Simulation summary

With r2SCAN meta-GGA, we obtain for Bi substituting for As in Mg2Si2P3As (C2) (1 in 8) a substitution energy E_sub of 1.54 eV.

With DFT (PBEsol), we obtain for a neutral yttrium vacancy (VY) (site 2 of 2) in Y6GaTe5 (C2/m) (36-atom cell) a density of states N(E) averaged over approximately EF ± 0.4 eV of 0.393 states/eV per atom.

Calculations on the neutral oxygen interstitial (O(i)) in WPt2Cu (P4/mmm) (32-atom cell, from the pure elements) with DFT (PBEsol) yield a formation energy of 1.60 eV.

Calculations on iridium at the tungsten position (IrW) in WO3 (P-421m) (1 in 8) with r2SCAN meta-GGA yield a net spin magnetic moment per cell of 3 μ_B.

Calculations on Ir3Co (Imm2) with r2SCAN meta-GGA yield a density of states N(E) averaged over approximately EF ± 0.4 eV of 0.833 states/eV per atom, an electron spin polarization in an energy window around EF of -20.38 % and a highest spin magnetic moment among all atomic sites of 2.155 μ_B.

With HSE06 hybrid DFT, we obtain for the (110) surface plane of K2Pd2CoS4 (Fmmm) (5.3 Å film) a highest spin magnetic moment among all atomic sites of 2.037 μ_B.

Calculations on the (010) surface plane of RbCaBrI2 (P21/m) (6.9 Å film) with DFT (PBEsol) yield an IP of 5.97 eV.

With MS-PBEl, we obtain for In3Ga3As2Sb4 (P3m1) a calculated HOMO-LUMO energy gap ΔEHL of 0.000 eV.

With MACE-MPA-0 (machine-learned potential), we obtain for the (100) surface of Mn2Hg5 (P4/mbm) (14.6 Å film) a surface energy per unit area of 0.20 J/m2.

With MS-B86bl, we obtain for a slab cut parallel to the (101) plane of TaCu (about 10 Å thick ({221} on the underlying cubic axes), with Ag for the outermost Cu) a calculated VBM–CBM gap of 0.00 eV.

With BEEF-vdW, we obtain for LaRuNiGa2 (P4/nmm) a density of states N(E) averaged over approximately EF ± 0.4 eV of 0.692 states/eV per atom.

Calculations on a two-dimensional (2D) nanosheet of ordered Hf0.5Ti0.5Te2 (P2/m) (2 layers) with HSE06+D3(BJ) yield a work function of 4.82 eV.

Calculations on a (001) film of Pt6Cu5Sb (about 12 Å thick (on the ordered crystal's own axes)) with SOGGA yield a density of states N(E) averaged over approximately EF ± 0.2 eV of 0.478 states/eV per atom.

With HSE06 hybrid DFT, we obtain for the (110) surface plane of ordered Hf0.8Zr0.2Co (P4/mmm) (8.8 Å film) (remark: doubtful) a net magnetization of 0.31 μB per atom.

Calculations on V3Fe2 (P4/mmm) with DFT-LDA yield a calculated VBM–CBM gap of 0.00 eV.

Calculations on a two-dimensional (2D) nanosheet of HfZrSnS6 (R3) (2 layers) with rVV10 yield an EA of 6.08 eV.